We ran r²SCAN on Ba1 O2 Pd1 (Cmcm) and found that its formation energy is -1.80 eV/atom. When O3-KCrS2 is calculated with r2SCAN+rVV10, the formation energy is -1.28 eV/atom. We ran r2SCAN+rVV10 on In1 Te4 Y5 (I4/m) and found that its formation energy is -1.41 eV/atom. When NaGdCl4 (P-1) is calculated with r²SCAN, the formation energy is -2.44 eV/atom.